Simulation summary

Cu2BeGeS4 in I-42m, neutral S vacancy / r2SCAN / vacancy-induced change in total magnetic moment 0.00 μB